HSE06 predicts that Cu_{i} in monoclinic HfO2 (space group #14) (charge 0, spin 1/2, about C1 symmetry, nucleus: Hf with 7 O at 2.05 to 2.24 Å, 4.83 Å from the atom with the most spin) (remark: hardly checked against measurements for such a metal; this charge is never the stable one; the orbital term is left out, and may be large; the isotropic part lacks core polarization) has an A_iso(¹⁷⁷Hf) of 23.3 MHz and an axial part (A∥ − A_iso)/2 of the ¹⁷⁷Hf hyperfine tensor of -0.68 MHz.